{"formula": "S replacing Si at the (211) twin in C11b-structured MoSi2", "case": "area per solute atom of 0.85 nm²", "xc": "DFT (PBEsol)", "remark": "not checked against measurements", "ΔE_seg for the lowest-energy segregation site, bulk MoSi2 substitutional reference (negative = attractive) [eV]": -1.09}